formula, space group, case, functional, calculated band gap [eV]
KRb3Sr4BiAs3, I4mm, -, HSE06, 1.3
CaZnSSe, P-4m2, -, r2SCAN+D4, 2.2
BaTa2As2O11, R-3m, "(11-20) biaxial strain, ε = -2.4%", GW (G0W0@HSE06), 5.2
B4AsP3, Cm, -, r2SCAN+D3(BJ), 1.2